DFT results

cluster of 5 In atoms on Rh(111), putative global minimum, unreacted with the surface | DFT-PBEsol (remark: the same calculation in r2SCAN+rVV10 missed its lab check) | energy gain per atom on clustering of isolated adatoms (positive if clustering is favourable) 0.10 eV | single-atom removal energy, referenced to an isolated adatom on the surface 0.13 eV | binding energy per atom relative to free atoms (positive = bound) 3.80 eV | reaction energy for dissociation into adsorbed fragments of 3 and 2 atoms 0.21 eV
hydroxylated α-cristobalite SiO<sub>2</sub>(101) (single silanols, 4.9 OH/nm²), reaction O-Ga(NMe2)2* + NH3 → O-Ga(NH2)(NMe2)* + HNMe2 (co-reactant's ligand exchange; following O-H* + Ga(NMe2)3 → O-Ga(NMe2)2* + HNMe2; the grafted Ga is bonded to one O and one OH of the surface), 1.63 nm² surface cell | r2SCAN+rVV10 (remark: the saddle covers only a later part of the step) | saddle-point distance R(Ga···N) of the bond formed in the reaction 1.93 Å | saddle-point distance R(H···O) of the bond formed in the reaction 1.34 Å | saddle-point distance R(H···N) of the bond formed in the reaction 1.03 Å | saddle-point distance R(N···H) of the bond broken in the reaction 1.18 Å | saddle-point distance R(O···H) of the bond broken in the reaction 2.08 Å | saddle-point distance R(Ga···N) of the bond broken in the reaction 2.03 Å